Calculated properties

Compound & Symmetry & System & Method & Electron work function [eV] \\
\hline
Al3Au2CuHf3 & P-62m & (10-10) face, 17.5 Å slab & GGA-PBEsol & 4.1 \\